First-principles data

Task: estimate the DFT (PBE) result for Ge replacing As (site 2 of 2) in In2Ga5P5As2 (#8) (1 of 6 replaced).
Answer: lattice constant a 6.977 Å, lattice constant b 4.027 Å, lattice constant c 23.30 Å, mean distance from the doped site to its 4 nearest neighbours 2.459 Å and change in volume per atom 0.094 %

Q: What does DFT-LDA give for a (1 1 1) slab of L12 Ni3Pd (8.4 Å thick)?
A: The density of states within about 0.2 eV of the Fermi level is 1.947 states/eV per atom, the spin polarisation near the Fermi level is -80.19 % and the largest spin moment on one atom is 0.687 μB.